| formula | symmetry | case | method | remark | result |
|---|---|---|---|---|---|
| bare Rh(111) | - | reaction NH3 → NH2* + H* (dissociative adsorption), 0.99 nm² cell | r2SCAN+rVV10 | not checked against measurements; r2SCAN+rVV10's magnetism here may be an artefact | reactant adsorption energy (negative if bound) -1.24 eV; overall reaction energy, from the separated reactants to the product -1.14 eV |
| Si2CN4 | Aea2 | vanadium (V, which isn't a vacancy) on Si's site | HSE06 | less sure for a partly filled d or f shell; the carriers may be the host's own; a charge may not be stable; the host's gap may be too narrow; this method missed its lab check | E(−1/−2) - E_VBM 5.13 eV; E_CBM - E(−1/−2) 0.65 eV |
| bare Ta(110) | - | surface Ta atom (bonded to 10 Ta, and to 2 C and W of the adsorbate; level with the adsorbate-free surface's top heavy atom) beside reacted W(CO)6 (split into C5O5W (on Ta) and CO (on Ta)), coverage 0.81 per nm² | r2SCAN on r2SCAN+rVV10 geometries | other products may be lower | ground-state Bader charge of Ta 0.70 e; final-state partial charge on Ta from Bader analysis, including the charge of the core hole -0.07 e |
| Mo(C2H5)I3···Zn(C2H5)I product complex formed by gas-phase ligand exchange between MoI4 and Zn(C2H5)2 | - | triplet multiplicity | r2SCAN-D4//ωB97X-D3(BJ) | not checked against measurements | relative enthalpy ΔH at 298 K (isolated reactants taken as zero) -113.8 kJ mol⁻¹ |
| distorted cubic TaN(100) without adsorbates | - | N atom (bonded to 2 C and Sn; N-C 1.45 Å, N-Sn 2.07 Å) of intact adsorbed Sn(NMe2)4, 0.65 nm⁻² coverage | PBEsol ΔSCF on r2SCAN+rVV10 geometries | not checked against measurements; the thin slab distorts; the surface is metastable, as it has a lower form; the slab is probably too thin, so it may be 0.4 eV off; at best metastable, as a reacted form is lower; the hole is probably overscreened in this small cell; a charge-transfer final state, so the main line may lie higher | Fermi-referenced nitrogen 1s binding energy plus the adsorbate-free surface's work function, minus the 1s binding energy of nitrogen bonded to 2 C and Sn in gaseous Sn(NMe2)4 -1.19 eV |
| the gas-phase protolysis Nb(NH2)Cl4 + NH3 → Nb(NH2)2Cl3 + HCl | - | - | transition-state theory with Eckart tunneling on CCSD(T)//ωB97X-D3(BJ) | the same calculation in ωB97M-V missed its lab check on rates; a lower saddle may exist; its basis overbinds saddles with such heavy atoms, so the barrier is probably too low | log10 k_HPL at 100 °C (k in cm³/molecule/s) -20.9; log10 k_HPL at 200 °C (k in cm³/molecule/s) -19.3; log10 k_HPL at 300 °C (k in cm³/molecule/s) -18.2; log10 k_HPL at 400 °C (k in cm³/molecule/s) -17.4 |
| P at the Σ7 (321)[-111] symmetric tilt grain boundary in fcc Cu | - | 1.05 solute atoms per nm² | PBEsol | the same calculation in r2SCAN missed its lab check | min. E_seg, E(most stable segregation site) − E(most stable site in bulk Cu) -0.85 eV |
| the gas-phase dissociation SeCl(OtBu)⁻ → SeCl⁻ + OtBu | - | - | ωB97M-V//ωB97X-D3(BJ) | not checked against measurements | 0 K dissociation energy 1.64 eV |
| La_Si defect near the polar-face SiO2/4H-SiC interface | - | 4H-SiC(000-1)/SiO2, C face, interface 2, 0.9 Å inside the SiC, site coordination 4 C | HISS | one site in one model; includes a wider rearrangement of the stack | effective Hubbard correlation energy U of the defect at charge 0 1.27 eV |
| θ-Al2O3 | - | H_i center, charge -1, Cs symmetry, local vibrational mode: the highest of 3, an asymmetric Al-H-Al stretch | r2SCAN | - | change in harmonic wavenumber upon deuteration at the defect's H site -586.6 cm^-1; ν(H)/ν(D) (harmonic, H → D at the defect) 1.397 |
| amorphous ZrO2 on amorphous Al2O3 | - | O atom (bonded to 3 Zr at 2.01 to 2.17 Å; 2.4 Å from the defect's centre; 1.5 Å into the amorphous ZrO2 from the interface) at an O vacancy (charge -1; spin moment 1 μB; 0.1 Å into the amorphous Al2O3 from the interface) in a stack | HSE06 ΔSCF | atoms' shifts narrowly missed their lab check; one small model of the interface; the mean of any spin-split line | O 1s XPS peak shift toward higher binding energy from the average position inside the amorphous ZrO2 before the defect is introduced -0.61 eV |
| bare tetragonal W2N(001), of the β-Mo2N type | - | ordered monolayer of the amine C8H19N (R-NH2 → RNH2*, R = octyl) | BEEF-vdW on rev-vdW-DF2 geometries | this kind of calculation missed its lab check | coverage Γ with the lowest energy per adsorbed molecule (3.64 or 5.46) 3.64 molecules/nm² |
| zinc-blende InP | - | Sb_In center, overall spin moment 1 μB when the defect charge is +1, 0 μB when it is 0 | HSE06 | - | mass-weighted structural difference ΔQ = (Σ mi ΔR_i²)^½ between charge states +1 and 0 1.83 amu^½ Å; largest atom displacement on changing charge state, +1/0 0.10 Å |
| zinc-blende ZnSe | - | F_Se center, q = +1, with off-site relaxation of the fluorine atom | HSE06 | - | F–Zn distance for the 2 nearest Zn atoms among the neighbors of F and of its initial site 2.03 Å; F–Zn stretching force constant for the 2 nearest Zn atoms among the neighbors of F and of its initial site 3.1 eV/Å²; fluorine–zinc separation for the 3rd to 4th closest Zn atoms in the combined coordination environment of F and its starting site 3.41 Å; F–Zn bond-stretching force constant (3rd to 4th closest Zn atoms among the neighbours of F and of its original site) -0.5 eV/Å² |
| adsorbate-free (111) surface of CoSi2 with Si/Co/Si as its top three atomic layers | - | I atom (in I3Ti; bonded to Ti, and to Co of the surface) of reacted TiI4 (split into I3Ti (on Co and Si) and I (on Co and Si)), 0.91 nm⁻² coverage | RPBE ΔSCF on r2SCAN+rVV10 geometries | its lab check passed, but had no case like this; other products may be lower | I 3d5/2 binding energy (referenced to the Fermi level, calibrated to one measured line) 619.68 eV |
| amorphous In-Ga-Zn oxide (In:Ga:Zn = 5:1:3) | - | O atom (of those within 4 Å) whose 1s level changes most at an O vacancy holding one H (charge +1) | r2SCAN ΔSCF | not checked against measurements; a learned potential made the glass; without the cell's charged background, about 0.2 eV higher per unit of positive charge; some sites aren't minima in HSE06; some sites include a lasting rearrangement of the glass | site-averaged O 1s CLS (18 sites, site BE minus mean O BE in the defect-free film) 0.08 eV; XPS binding-energy shift of O 1s from the oxygen average in the defect-free film (lowest value among 18 sites) -0.70 eV; ΔBE(O 1s) relative to the O mean in the defect-free film (max of 18 sites) 0.58 eV; relative O 1s binding energy (O mean in the defect-free film set to zero), mean across the 4 sites with 3 In + 1 Zn coordination 0.04 eV |
| a-InGaZnO (In:Ga:Zn = 4:2:3) | - | O atom (bonded to 3 In and 1 Zn; 2.97 Å from the defect) at an O vacancy with one H 3.7 Å away (charge -1; as H on metal; the missing O was bonded to 1 In, 1 Ga and 2 Zn; the metals nearest to the vacant site are Zn at 1.6 Å, In at 2.0 Å, In at 2.2 Å, Zn at 2.3 Å and Ga at 3.0 Å) | r2SCAN | such values missed their lab check; a learned potential made the glass; it may ionize in a larger cell; metals trap two of the electrons, and in HSE06 such forms are almost never as stable as charge +1 | ¹⁷O quadrupolar coupling constant C_Q 2.86 MHz; electric field gradient asymmetry parameter 0.44 |
| a-InGaZnO (In:Ga:Zn = 10:1:1) | - | O atom (bonded to 3 In and 1 Zn; 3.15 Å from the defect) at interstitial H (charge +1; as a hydroxyl; nearest metals In at 2.7 Å, In at 2.7 Å, In at 2.9 Å, Zn at 3.1 Å and In at 3.1 Å) | r2SCAN | not checked against measurements; a learned potential made the glass; without the cell's charged background, about 0.2 eV higher per unit of positive charge; with the core hole its sign may differ | initial-state O 1s core-level binding energy shift relative to the O average in the defect-free film -0.12 eV; initial-state contribution to the O 1s binding energy shift, referenced to the same atom with no defect present -0.01 eV |
| reaction HF + Si(NH2)3(NHSiF3) → SiF4 + Si(NH2)4 in aqueous solution | - | 1 M in pure H2O, no dissociation, no explicit solvent waters | DLPNO-CCSD(T)/CBS//B3LYP-D4 plus ωB97M-V/SMD solvation | checked against only a few measurements; the continuum hydrates HF too weakly | Gibbs free energy change for the reaction at 25 °C -35.8 kJ mol⁻¹ |
| amorphous InGaZnO4 with 6.9 OH per nm² | - | band of the antisymmetric C-H stretch of CH3 bonded to C (4 modes per cell) at the reacting site before the step O-SiH2(NEt2)* + H2O → O-SiH2(OH)* + HNEt2 (earlier: SiH2(NEt2)2 binds at O-H and loses NEt2 as HNEt2), 1.2 nm² cell | rev-vdW-DF2 | not checked against measurements; one small patch, and a learned potential made the glass | absolute IR intensity A per cell (E-field perpendicular to the surface) 37 km/mol |
| amorphous GaF3 | - | ligand transfer F* + SiCl2(CH3)2 → Cl* + SiFCl(CH3)2, which hands Cl to a top Ga atom (originally bonded to 5 F), 1.39 nm² cell | r2SCAN+rVV10 | one site of one small amorphous model | interatomic Cl-Ga distance in the activated complex (bond made by the reaction) 2.20 Å; interatomic Si-F distance in the activated complex (bond made by the reaction) 1.86 Å; interatomic Si-Cl distance in the activated complex (bond cleaved by the reaction) 2.57 Å; interatomic F-Ga distance in the activated complex (bond cleaved by the reaction) 1.92 Å; lower bound on the imaginary frequency of the first-order saddle point 109 cm^-1 |
| HfZrO4 | Pc | Ga_Hf–W_Hf, ordered alloy, ground-state structure in each charge state | DD-r2SCAN | not checked against measurements | P_min (q = +1, EF at VBM), lowest principal value of the elastic dipole tensor Pij (P > 0 for expansion) -14.6 eV; intermediate principal value of the force dipole tensor (elastic dipole, positive for dilation of the crystal) in the +1 charge state, EF at the valence band top -12.4 eV; largest elastic dipole eigenvalue at charge +1, Fermi energy at the valence-band maximum (positive if the lattice expands) 0.0 eV |
| Si(100)-(2×1) with 0.5 ML NH2 and 0.5 ML H (one of each on every dimer, NH2 all on one side of the row) | - | band of the rock of CH3 bonded to Si (mixed with the antisymmetric Si-C stretch of CH3 bonded to Si; the 2nd highest in wavenumber of 3 such; 2 modes per cell) at the reacting site after the step N-H* + SiMe3(NMe2) → N-SiMe3* + HNMe2, A_cell = 1.2 nm² | r2SCAN+rVV10 | the product may have lower forms | harmonic band position averaged over modes with intensities as weights 758 cm^-1; harmonic wavenumber ν̃ of the deuterated analogue (D instead of H) 622 cm^-1 |
| wurtzite GaN | P63mc | B on Ga's site, charge +1, C3v symmetry, local vibrational mode: the 2nd highest of 6, mostly of atoms other than the defect's B | r2SCAN | - | harmonic frequency ω 801 cm^-1 |
| polar orthorhombic (Pca21) ZrO2 with Y on 3.12% of the cation sites, Gd on 3.12% of the cation sites and compensating vacancies on 1.56% of the O sites | - | stress-free, one quasi-random Zr30YGdO63 cell | PBEsol | not checked against measurements | Hill bulk modulus, BH 201 GPa; GH 95 GPa |
| Si3N4 | - | N recoil, β-Si3N4, PKA on a threefold axis and bonded to 3 Si, 182-atom supercell, 0 K, recoil direction ~3° from [10-10], 6° from the direction to a bonded neighbor, impact parameter 0.2 Å with the Si atom 1.7 Å ahead, single trajectory, recoil energy 46.9 eV | r2SCAN molecular dynamics | - | potential energy increase ΔU with respect to the ideal lattice after 26.35 fs 24.73 eV; potential energy increase ΔU with respect to the ideal lattice after 39.68 fs 32.34 eV; potential energy increase ΔU with respect to the ideal lattice after 59.2 fs 35.73 eV; potential energy increase ΔU with respect to the ideal lattice after 88.4 fs 30.76 eV; potential energy increase ΔU with respect to the ideal lattice after 129.92 fs 25.47 eV; potential energy increase ΔU with respect to the ideal lattice after 194.41 fs 22.96 eV |
| bare m-HfO2(-111) surface | - | surface Hf atom (bonded to 6 O, and to F of the adsorbate; 1.1 Å below the adsorbate-free surface's top heavy atom) beside intact adsorbed ClF3, 0.76 nm⁻² coverage | r2SCAN ΔSCF on r2SCAN+rVV10 geometries | its lab check passed, but had no case like this; its calibration, in a metal, may not carry over; at best metastable, as a reacted form is lower; less sure for a transition metal in a compound | EB(Hf 4f7/2) (adsorbate-free surface E_vac = 0, calibrated to one experimental line) 21.85 eV |
| amorphous oxide of In and Zn in the atomic ratio 1:3 | - | Zn atom (bonded to 4 O; 2.52 Å from the defect) at an O vacancy (charge +2; the missing O was bonded to 1 In and 3 Zn; nearest metals Zn at 2.4 Å, In at 2.4 Å, Zn at 2.5 Å, Zn at 2.7 Å and Zn at 2.9 Å) | r2SCAN | such values missed their lab check; a learned potential made the glass | QCC C_Q for Zn-67 26.4 MHz; electric field gradient asymmetry parameter 0.81 |
| metathesis reaction RuCl4 + GeH4 → RuHCl3 + GeH3Cl in the gas phase | - | - | transition-state theory with Eckart tunneling on r2SCAN-D4//ωB97X-D3(BJ) | not checked against measurements; a ground state's spin is unsure; spin-contaminated | log10 k_HPL at 100 °C (k in cm³/molecule/s) -19.6; log10 k_HPL at 200 °C (k in cm³/molecule/s) -18.2; log10 k_HPL at 300 °C (k in cm³/molecule/s) -17.2; log10 k_HPL at 400 °C (k in cm³/molecule/s) -16.5 |
| wurtzite AlN | P63mc | Ca_Al–Zr_Al, charge +1, spin 1/2, about C1 symmetry, nucleus: Al with 4 N at 1.85 to 1.90 Å, 1.9 Å from the atom with the most spin, the lower in isotropic coupling's size of 2 such | HSE06 | the isotropic part lacks core polarization | aluminum-27 A-tensor principal value closest to zero -25.7 MHz; principal ²⁷Al hyperfine coupling of second-largest magnitude -27.6 MHz; ²⁷Al principal hyperfine constant Aii (largest in magnitude) -28.4 MHz |
| NH2NH adsorbed on Mo(110) precovered with 1.7 C6H6 per nm² | - | 1.75 nm² cell | optB88-vdW//rev-vdW-DF2 | the same calculation in rev-vdW-DF2 missed its lab check on clean surfaces; the clean surface's cell may differ in width | adsorption energy difference from the bare surface (positive if weaker) 0.30 eV |
| α-quartz GeO2 | P3121 | N_O–P_Ge, minimum-energy configuration at every charge state | HSE06 | not checked against measurements | relaxation volume in charge state 0 -9.3 Å³; strain derivative of the formation energy in charge state 0 under tensile biaxial strain in the (001) plane 22 meV/%; minimum ∂E_form/∂ε over orientations, uniaxial tension along [100] with lateral relaxation, charge state 0 -4 meV/%; strain sensitivity of the defect formation energy under [100] uniaxial tensile stress, signed maximum over orientations (q = 0) 21 meV/% |